Within HSE06, H interstitial in 2:2:1 (In:Ga:Zn) amorphous In-Ga-Zn oxide (remark: a learned potential made the glass; not checked against measurements; only 11 of 32 sites gave a value; in r2SCAN it would probably ionise first at some sites; a larger cell would probably lower r2SCAN's barrier at most sites) is found to have a standard deviation over sites of the lowest single-hop barrier (charge -1, from H on metal to a hydroxyl) of 0.24 eV.

gaseous As(NH2) (name: amidoarsenic) was studied in ωB97M-V//ωB97X-D3(BJ) (remark: the singlet is spin-contaminated, so the true gap may differ much; a ground state's spin is unsure), where its electronic energy of the singlet relative to the triplet equals 0.07 eV.

a free-standing (001) slab of polar orthorhombic (Pca21) ZrO₂ with 6 cation layers ([001] polar axis, chlorine replacing oxygen 2 for 1, 1 O replaced per 27 Å² on each face, face polarity from the unrelaxed cut) was studied in r²SCAN+rVV10 (remark: not checked against measurements; the film left that phase as it relaxed, and what it became depends on the search), where its effective coordination number in cation layer 1 (counted from the polarization's positive face) equals 6.3, its effective coordination number in cation layer 2 (counted from the polarization's positive face) equals 6.7, its effective coordination number in cation layer 3 (counted from the polarization's positive face) equals 6.8, its effective coordination number in cation layer 4 (counted from the polarization's positive face) equals 6.8, its effective coordination number in cation layer 5 (counted from the polarization's positive face) equals 6.7 and its effective coordination number in cation layer 6 (counted from the polarization's positive face) equals 6.3.

SiHI₂* → SiHI* + I* on C49 TiSi₂(021) (Si-terminated, a < c < b setting) was studied in optB88-vdW//rev-vdW-DF2 (remark: not checked against measurements; the surface itself rearranges), where its reaction energy (each species adsorbed separately) equals -0.54 eV.

wurtzite AlN alloyed with Zn and Ti at 4.17% and 4.17% of the cation sites, respectively (zero pressure, one Al₄₄Zn₂Ti₂N₄₈ SQS) was studied in r²SCAN+rVV10, where its effective coordination number of Al equals 4.0, its mean bond length of Al equals 1.890 Å, its effective coordination number of Zn equals 4.0, its mean bond length of Zn equals 2.022 Å, its effective coordination number of Ti equals 4.0 and its mean bond length of Ti equals 1.919 Å.

Within rev-vdW-DF2, NH₃* dissociation to NH₂* and H* on the PhEt-covered Mo(110) surface (1.1 PhEt/nm²) (1.75 nm² cell, PhEt: ethylbenzene) (remark: this method missed its lab check on clean surfaces' barriers; any barrier to entering the layer is left out) is found to have an energy of the transition state relative to the gas-phase reactant of -0.26 eV.

Within transition-state theory on r²SCAN+rVV10 (no better than guessing on published processes), the initial uptake of tetraisopropoxohafnium after the inhibitor acetic acid (100 Pa; a full layer wherever it stays) on bare W(110) vs. a-SiO₂ (4.1 OH/nm²) (partial pressure of the precursor: 10 Pa) (remark: this method missed its lab check on sticking probabilities; first steps on ideal surfaces, not a film's selectivity; one patch of a glass that a learned potential made; the slab has a lower form; this approach missed its lab check on selectivity; uptake on SiO2 is rough; uptake on W(110) is rough) is found to have a log10 of the uptake rate on W(110) over that on SiO2 (150 °C) of -48.0 and a log10 of the uptake rate on W(110) over that on SiO2 (250 °C) of -39.2.

An O atom (bonded to 2 In and 1 Zn at 1.95 to 2.13 Å) in amorphous In-Zn oxide (In:Zn = 5:1) (defect-free, quenched sample 2) was studied in r²SCAN with semicore states (remark: such values missed their lab check; a learned potential made the glass), where its quadrupole coupling C_Q of ¹⁷O equals -3.68 MHz.